## La₃NiAlS₇ (P6₃)
HSE06 hybrid DFT results
calculated smallest direct band-gap energy Eg,dir: 3.08 eV

## HfZr₂O₆ (Pbca)
r2SCAN meta-GGA results
calculated smallest direct band-gap energy Eg,dir: 4.16 eV

## LiCuTe (F-43m)
HSEsol results
calculated smallest direct band-gap energy Eg,dir: 2.16 eV
ρ_calc: 5.58 g/cm3

## InHfPSe₆ (P2₁/c)
r2SCAN+rVV10 results
calculated smallest direct band-gap energy Eg,dir: 1.26 eV

## GeSeS₃ (C2/c)
r2SCAN+rVV10 results
calculated smallest direct band-gap energy Eg,dir: 1.81 eV

## BeSc₂SiO₆ (P2₁/c)
HSE06 hybrid DFT results
calculated smallest direct band-gap energy Eg,dir: 6.75 eV

## SrBe(CO₃)₂ (C2)
HSE06 hybrid DFT results
calculated smallest direct band-gap energy Eg,dir: 7.34 eV
ρ_calc: 3.03 g/cm3
signed distance to the hull of all other phases (positive above): 36 meV per atom

## W₄Sb₂Se₁₁ (P1)
HSE06 hybrid DFT results
calculated smallest direct band-gap energy Eg,dir: 1.90 eV
calculated band gap including spin-orbit coupling: 1.40 eV

## GaMoO₄ (C2/m)
HSE06 hybrid DFT results
calculated smallest direct band-gap energy Eg,dir: 2.15 eV

## FeZrO₄ (C2/c)
r2SCAN+U results
calculated smallest direct band-gap energy Eg,dir: 0.76 eV

## MgSc2ZrO6 (R3)
HSE06 hybrid DFT results
calculated smallest direct band-gap energy Eg,dir: 6.30 eV
calculated band gap including spin-orbit coupling: 6.24 eV

## NiAl₂(P₂S₆)S₂ (C2/m)
HSE06 hybrid DFT results
calculated smallest direct band-gap energy Eg,dir: 2.31 eV